r2SCAN ΔSCF on r2SCAN+rVV10 geometries run on OH-terminated anatase TiO2(001) (4.7 terminal OH nm⁻²), Mo atom (bonded to 6 F, and to O of the surface) of intact adsorbed MoF6, adsorbate coverage of 0.78 per nm² (remark: not checked against measurements; the real surface's full reconstruction is left out; at best metastable, as a reacted form is lower; less sure for a transition metal in a compound) finished: Mo 3d5/2 initial-state shift vs. Mo bound to 6 F in MoF6(g) = -0.82 eV
r2SCAN+rVV10 run on bare cubic TaN(100), distorted, In atom (bonded to 3 C, and to N of the surface) of intact adsorbed InMe3, coverage 0.65 per nm² (remark: the thin slab distorts; the surface is metastable, as it has a lower form; at best metastable, as a reacted form is lower) finished: minimum bond distance r_min(In–C) = 2.17 Å, In-C bond length (max) = 2.23 Å, bond length between adsorbate In and surface N = 2.27 Å, height along the surface normal, measured from the adsorbate-free slab's topmost heavy atom = 1.7 Å